DFT results

Q: What does DFT (PBEsol) give for YSc2InN4 (I4/mmm) (+1% uniaxial strain along [110])?
A: The volume is 12.5 Å³ per atom.